Calculated properties

[HSE06] wurtzite-structure GaN containing 8.33 at.% magnesium and 8.33 at.% titanium relative to total cations, stress-free, one quasi-random Ga40Mg4Ti4N48 cell (remark: not checked against measurements): thickness-mode electromechanical coupling coefficient kt² = 2.4 %
[HSE06] wurtzite-structure ZnO containing 8.33 at.% sodium and 8.33 at.% yttrium relative to total cations, stress-free, one quasi-random Zn40Na4Y4O48 cell (remark: not checked against measurements): thickness-mode electromechanical coupling coefficient kt² = 11.6 %
[r²SCAN] wurtzite AlN containing 16.7 at.% lanthanum relative to total cations, (0001) film at +1% biaxial strain, one quasi-random Al40La8N48 cell (remark: the same calculation in r2SCAN+rVV10 missed its lab check): thickness-mode electromechanical coupling coefficient kt² = 4.5 %
[r²SCAN] wurtzite GaN with Zn on 25% of the cation sites and Ti on 25% of the cation sites, stress-free, one quasi-random Ga24Zn12Ti12N48 cell (remark: not checked against measurements): thickness-mode electromechanical coupling coefficient kt² = 2.5 %
[r²SCAN] wurtzite ZnO with Mg on 33.3% of the cation sites, (0001) film at +3% biaxial strain, one quasi-random Zn32Mg16O48 cell (remark: not checked against measurements): thickness-mode electromechanical coupling coefficient kt² = 30.2 %
[r²SCAN] wurtzite Al₀.₆₇Sc₀.₃₃N containing 16.7 at.% lanthanum relative to total cations, (0001) film at -1% biaxial strain, one quasi-random Al24Sc16La8N48 cell (remark: the same calculation in r2SCAN+rVV10 missed its lab check): thickness-mode electromechanical coupling coefficient kt² = 9.6 %
[r²SCAN] wurtzite AlN containing 8.33 at.% scandium relative to total cations, stress-free, one quasi-random Al44Sc4N48 cell (remark: the same calculation in r2SCAN+rVV10 missed its lab check): thickness-mode electromechanical coupling coefficient kt² = 8.9 %
[PBEsol] w-Al₀.₆₇Sc₀.₃₃N:(Hf,C) with Hf substituting 2.08% of cations and C substituting 2.08% of anions, stress-free, one quasi-random Al31Sc16HfCN47 cell (remark: the same calculation in r2SCAN+rVV10 missed its lab check): thickness-mode electromechanical coupling coefficient kt² = 27.8 %
[LDA] wurtzite-structure GaN containing 25 at.% calcium and 12.5 at.% tantalum relative to total cations, stress-free, one quasi-random Ga30Ca12Ta6N48 cell (remark: not checked against measurements; functionals disagree widely): thickness-mode electromechanical coupling coefficient kt² = 1.6 %
[r²SCAN] wurtzite AlN containing 8.33 at.% boron relative to total cations, (0001) film at +2% biaxial strain, one quasi-random Al44B4N48 cell (remark: the same calculation in r2SCAN+rVV10 missed its lab check): thickness-mode electromechanical coupling coefficient kt² = 10.0 %
[r2SCAN+rVV10] wurtzite AlN containing 16.7 at.% boron relative to total cations, (0001) film at +2% biaxial strain, one quasi-random Al40B8N48 cell (remark: this method missed its lab check): thickness-mode electromechanical coupling coefficient kt² = 9.4 %
[LDA] wurtzite-structure Al₀.₇₅Sc₀.₂₅N containing 2.08 at.% zinc and 2.08 at.% zirconium relative to total cations, stress-free, one quasi-random Al34Sc12ZrZnN48 cell (remark: the same calculation in r2SCAN+rVV10 missed its lab check): thickness-mode electromechanical coupling coefficient kt² = 19.1 %